- SiO2, recoiling Si atom, α-quartz structure, bonded to 4 O, 180-atom cell at 0 K, kicked about 3° off [11-20], 56° from pointing at a bonded neighbour, on a line that passes 0.3 Å from the Si atom 4.9 Å ahead: r2SCAN molecular dynamics maximum PKA displacement at a recoil energy of 32.6 eV 3.67 Å, maximum PKA displacement at a recoil energy of 35.7 eV 4.18 Å, maximum PKA displacement at a recoil energy of 39.1 eV 5.78 Å, maximum PKA displacement at a recoil energy of 42.8 eV 5.99 Å
- hafnia, O PKA, monoclinic baddeleyite structure, axes a < b < c, β = 99°, bonded to 3 Hf, 192-atom cell at 0 K, kicked about 3° off [-100], 59° from pointing at a bonded neighbour, on a line that passes 1.0 Å from the Hf atom 3.4 Å ahead: r2SCAN molecular dynamics maximum PKA displacement at a recoil energy of 35.7 eV 2.38 Å
- antimony(III) telluride, Sb PKA, tetradymite structure, bonded to 6 Te, 140-atom cell at 0 K, at r2SCAN+rVV10's lattice, kicked along [-1 0.39 0.61 0.14], 19° from pointing at a bonded neighbour, on a line that passes 1.0 Å from the Te atom 2.8 Å ahead: r2SCAN molecular dynamics maximum PKA displacement at a recoil energy of 6.91 eV 1.37 Å, maximum PKA displacement at a recoil energy of 8.29 eV 1.60 Å, maximum PKA displacement at a recoil energy of 9.95 eV 1.92 Å, maximum PKA displacement at a recoil energy of 11.9 eV 2.30 Å, maximum PKA displacement at a recoil energy of 14.3 eV 3.22 Å, maximum PKA displacement at a recoil energy of 17.2 eV 3.80 Å
- aluminum arsenide in F-43m, no. 216, As PKA, bonded to 4 Al, 144-atom cell at 0 K, kicked along [1 0.08 0.09], 55° from pointing at a bonded neighbour, on a line that passes 1.5 Å from the Al atom 4.5 Å ahead: r2SCAN molecular dynamics maximum PKA displacement at a recoil energy of 6.91 eV 1.67 Å, maximum PKA displacement at a recoil energy of 8.29 eV 1.96 Å, maximum PKA displacement at a recoil energy of 9.95 eV 2.47 Å, maximum PKA displacement at a recoil energy of 11.9 eV 3.02 Å, maximum PKA displacement at a recoil energy of 13.1 eV 3.29 Å, maximum PKA displacement at a recoil energy of 14.3 eV 4.15 Å
- InGaAs2, recoiling In atom, CuAu-ordered zinc blende structure, bonded to 4 As, 144-atom cell at 0 K, kicked about 3° off [001], 50° from pointing at a bonded neighbour, on a line that passes 2.0 Å from the As atom 1.7 Å ahead: r2SCAN molecular dynamics maximum PKA displacement at a recoil energy of 18.8 eV 6.12 Å, maximum PKA displacement at a recoil energy of 20.6 eV 6.27 Å
- InGaZnO4, recoiling O atom, layered, Ga/Zn-ordered structure, axes b < a < c, bonded to 3 In and 1 Zn, 182-atom cell at 0 K, kicked about 3° off [100], 60° from pointing at a bonded neighbour, on a line that passes 0.9 Å from the In atom 3.9 Å ahead: r2SCAN molecular dynamics maximum PKA displacement at a recoil energy of 11.9 eV 2.70 Å, maximum PKA displacement at a recoil energy of 13.1 eV 3.05 Å, maximum PKA displacement at a recoil energy of 14.3 eV 4.25 Å
- indium(III) phosphide in F-43m, no. 216, In PKA, bonded to 4 P, 144-atom cell at 0 K, kicked about 3° off [-1-1-1], 68° from pointing at a bonded neighbour, on a line that passes 2.2 Å from the P atom 4.4 Å ahead: r2SCAN molecular dynamics (remark: may be off, as a trajectory didn't conserve energy well) maximum PKA displacement at a recoil energy of 9.95 eV 3.90 Å, maximum PKA displacement at a recoil energy of 10.9 eV 5.36 Å